* HfZrNbS6 (space group Cm): PET-OMat-S (machine-learned potential) (remark: doubtful: it includes the strain energy of another functional's geometry) energy of formation -1.3 eV/atom
* AgTa2Sb3 (space group P-4m2), neutral Sb vacancy (5-fold site), 24-atom cell: DFT-PBEsol density of states within about 0.4 eV of the Fermi level 0.595 states/eV per atom